DFT results

compound & case & method & remark & Fermi level above the amorphous In₂O₃ VBM at which charge states +4 and +3 have equal formation energy [eV] & Fermi level above the amorphous In₂O₃ VBM at which charge states +3 and +2 have equal formation energy [eV] \\
\hline
O vacancy with added N near the amorphous HfO₂/amorphous In₂O₃ interface & 1.0 Å into the a-HfO₂ from interface 1 & HSE & one site in one model; a metastable level; includes a wider rearrangement of the stack; this method missed its lab check & 1.76 & 1.63 \\